At the DD-PBE0 on HSE06 geometries level, a substitutional tellurium impurity paired with a substitutional sulfur impurity in Si-I (charge +1, spin 1/2, about Cs symmetry) (remark: probably depends on the cell's size; sensitive to the k-mesh) shows a total spin population on the S atoms of 0.03 electrons, a total spin population on the Si atoms of 0.96 electrons and a total spin population on the Te atoms of 0.01 electrons.